At the HSE06 hybrid DFT level, Cu2MnSiSe4 in I-42m (+0.8% biaxial strain in the (001) plane) shows a magnetization M of 0.62 μB/atom.

According to r2SCAN meta-GGA, Al4As2PSb in No. 111 has a V/N of 23.8 A^3/atom.

At the DFT-LDA level, Ba2CuLiP2 in No. 187 (remark: doubtful: it includes the strain energy of another functional's geometry) shows an E_f of -0.84 eV/atom.

According to PET-OMat-S (machine-learned potential), Cs3LaS6Sc2 in No. 8 has an E_f of -1.73 eV/atom.

At the DFT (PBEsol) level, NaRhO2 in Fd-3m (remark: without LO-TO splitting) shows a highest Γ-point phonon frequency of 523 1/cm.

At the HSE06+D3(BJ) level, PtS2Se2Sn in No. 12 (+1.6% [001] uniaxial strain) shows a lowest ω_opt(Γ) (< 0 if imaginary) of 87.49 1/cm.

According to HISS, Ca4MgS2Te3 in No. 44 has a highest Γ-point phonon frequency of the simulation cell of 297.9 1/cm.

According to WC, Sc5FeTe6 in P-31m has a magnetization M of 0.22 μB/atom.

Measurements on As2O3 (phase not stated) find a band gap of 4.0 eV (approximate value). According to r2SCAN+D3(BJ), As2O3 in No. 159 has a computed E_g of 3.29 eV.

At the PET-OMAD-S (machine-learned potential) level, Ga3Hf2W in No. 166 (with the lattice vectors of Hf2WAl3) (remark: without LO-TO splitting) shows a highest Γ-point phonon frequency of 298 1/cm.

At the r2SCAN meta-GGA level, CaNi2Si in R-3m shows a 300 K lattice-scattering resistivity in the basal plane of 6.954 μΩ-cm, a phonon-limited resistivity along the c axis at 300 K of 66.49 μΩ-cm, an electron-phonon coupling strength λ of 0.328 and a mean free path of electrons at 300 K of 10.42 nm.

According to r2SCAN meta-GGA, Ag6InSn in Fm-3m has an electron-phonon coupling strength λ of 0.399 and a mean free path of electrons at 300 K of 12.76 nm.